Calculated properties

At the MACE-MPA-0 (machine-learned potential) level, Sc$_{2}$SnO$_{5}$ (Cmc2$_{1}$, no. 36) shows a V/N of 12.2 Å³ per atom.

According to PBEsol, In$_{2}$GaN$_{3}$ (Imm2, no. 44) has a lowest zone-centre optic mode frequency (negative when imaginary) of 105.0 cm⁻¹, a lattice thermal conductivity (κ$_{xx}$ + κ$_{yy}$ + κ$_{zz}$)/3 at 300 K of 67.62 W/m-K and a mean κ$_{lat}$ of the monoisotopic crystal at T = 300 K of 69.65 W/m-K.

At the PBEsol level, KBC (P6$_{3}$/mmc, no. 194) shows a G$_{VRH}$ of 100.9 GPa, an E$_{VRH}$ of 238.7 GPa, a C11 of 391.2 GPa, a C12 of 66.74 GPa, a C13 of -0.60 GPa and a C33 of 256.2 GPa.

According to HSE12s, MgSc$_{2}$C (R-3m, no. 166) has a V/N of 19.3 Å³ per atom.

According to PBEsol, CsRbCd2As2 (P4mm) has a V/N of 29.8 Å³ per atom.

According to PBEsol, Hf$_{2}$InN (R3m, no. 160) has a lowest zone-centre optic mode frequency (negative when imaginary) of 79.06 cm⁻¹, a phonon-limited basal-plane resistivity at 300 K of 18.52 μΩ cm, a phonon contribution to the c-axis resistivity at 300 K of 44.23 μΩ cm, an electron-phonon coupling parameter of 0.324 and an electron mean free path λ (300 K) of 7.748 nm.

At the PBEsol level, YTiNO$_{2}$ (I2$_{1}$2$_{1}$2$_{1}$, no. 24) shows a V/N of 11.3 Å³ per atom.

According to HSE06, MgZn$_{4}$Se$_{3}$Te$_{2}$ (R3m, no. 160) (remark: without LO-TO splitting) has a highest Γ-point phonon frequency of 311 cm⁻¹.

According to B3LYP, Sr$_{2}$Pb$_{4}$Sb$_{3}$As (Cm, no. 8) has a theoretical VBM–CBM gap of 0.62 eV.

According to SCAN+rVV10, Ti2SiAsTe2 (P-4m2) has a V/N of 20.9 Å³ per atom.

According to PET-OMAD-S (machine-learned potential), CsInS$_{2}$ (I-4m2, no. 119) has a bulk modulus B of 34 GPa.

At the HSE06 level, TaCu$_{2}$Al (P4/mmm, no. 123) shows a bulk modulus B of 154 GPa.